Calculated properties

[r2SCAN+rVV10] Mg3ZnSc8Se16 (space group R3m): net magnetic moment μ = 0.00 μB per atom
[r2SCAN+rVV10] CdAl2SiP4 (space group Pmn21): net magnetic moment μ = 0.00 μB per atom
[HSE06] GeSiO4 (space group C2/c): net magnetic moment μ = 0.00 μB per atom
[HSE06] LiBiO3 (space group C2/m): net magnetic moment μ = 0.00 μB per atom